Computed values

r2SCAN meta-GGA gives S-decorated Σ3 (112)[1-10] coherent twin boundary of bcc Mo (dopant on Mo site, 2.74 dopant atoms/nm²) a d$_{min}$(S-Mo) of 2.47 Å, a Bader partial charge on the S solute of -1.10 e and a solute-induced expansion normal to the boundary (relative to the clean boundary) of -0.09 Å.